Computed values

Pd2InSn2 [Pmmn] | DFT (r2SCAN) | Re(ε) at 633 nm: -11 | Im(ε) at 633 nm: 26
glaserite-type Rb3LuV2O8 | DFT (r2SCAN) | density of states effective mass for electrons: 2.7 m_0 | conduction-band effective DOS at room temperature: 1.1e+20 per cm³ | energy of the next conduction band above the lowest one: 0.00 eV | effective mass of a hole (m*_h): 6.1 m_0 | DOS effective mass m*_DOS (holes): 15 m_0 | valence band effective density of states N_v at room temperature: 1.5e+21 per cm³
NaTl3Be2Cl8 [P-3m1] | r2SCAN+rVV10 | number of electrons in occupied 6s states per Tl atom: 1.9 | barycentre of the filled part of the Tl 6s band referenced to the valence band edge E_v: -2.52 eV | number of electrons in occupied 6p states per Tl atom: 0.6 | number of electrons in occupied 3p states per Cl atom: 5.4 | barycentre of the filled part of the Cl 3p band referenced to the valence band edge E_v: -1.52 eV
TmPt2B [P6222] | DFT (r2SCAN) | mean net atomic charge of Tm from Bader analysis: 1.81 e | mean net atomic charge of Pt from Bader analysis: -1.07 e | mean net atomic charge of B from Bader analysis: 0.33 e